[PBEsol] monoclinic Li1 Lu1 S1 Se1 (C2/m): mean distance from the Li site to its 5 nearest neighbours = 2.675 Å
[optB88-vdW] Cd4As3P5 (P1) (remark: doubtful: it includes the strain energy of another functional's geometry): energy of formation = -0.1 eV per atom
[PBEsol+SOC] tetragonal N2 Ni1 O1 Sr3 (P4/mmm): largest spin moment on one atom = 0.937 μB, largest orbital moment on one atom, in size = 0.015 μB
[HSE06+BSE] KZn2F5 (Immm): binding energy of the lowest direct exciton = 1.532 eV, energy of the lowest bright exciton = 5.724 eV, refractive index at 589 nm with excitons = 1.563
[GFN1-xTB (tight binding)] tetragonal C2 Ge2 Si3 Sn1 (P-4m2): computed band gap = 0.0 eV
[r²SCAN] triclinic Ag2 Ge1 S2 Se2 Sr1 (P1) (remark: doubtful: the result may have an error that comes from the set-up or the analysis): longest distance from S to its first shell of neighbours = 2.794 Å
[SevenNet-l3i5 (machine-learned potential)] tetragonal Cr1 Pb1 Pt6 (P4/mmm): energy of formation = -0.2 eV per atom
[B3PW91] C6I6 (P21/c): computed band gap = 2.5 eV
[HSE06] orthorhombic Ge1 N1 O2 Sc1 (Imma): computed smallest direct gap = 2.543 eV, median energy of the optical transitions = 8.545 eV
[PBEsol] orthorhombic Ag1 Sc2 Zn1 (Pmma): density of states within about 0.2 eV of the Fermi level = 0.831 states/eV per atom
[MACE-MPA-0 (machine-learned potential)] rhombohedral Mn1 S6 Ti3 (R-3): energy of formation = -1.3 eV per atom
[HSE06+D3(BJ)] monoclinic S4 Te2 Ti3 (C2/m), lattice fixed to that of Hf3S4Te2 (remark: doubtful: the average over energy may be far from the value at the Fermi level itself, and can even change the other way): density of states within about 0.2 eV of the Fermi level = 0.143 states/eV per atom